{"compound": "pristine TiN(100)", "system": "one impact of a neutral 50 eV Ar atom, incident along the normal, on a line that passes 0.63 Å from N at the top and 1.49 Å from Ti 0.2 Å below the top, slab at 0 K, depths below the host's highest atom, negative above it", "method": "r2SCAN molecular dynamics", "remark": "one trajectory, not a mean", "potential energy gained by the system at time 0.8 fs [eV]": -0.03, "potential energy gained by the system at time 5 fs [eV]": -0.01, "potential energy gained by the system at time 9.2 fs [eV]": 0.42, "potential energy gained by the system at time 13.4 fs [eV]": 3.23, "potential energy gained by the system at time 17.9 fs [eV]": 11.68, "potential energy gained by the system at time 23.3 fs [eV]": 21.11}